DFT results

HSE06 run on WTbB₄ (Pbam, No. 55) (remark: 4f levels left out) finished: calculated band gap = 0.37 eV
r²SCAN run on WTi₃C₄ (R-3m, No. 166) finished: calculated band gap = 0.00 eV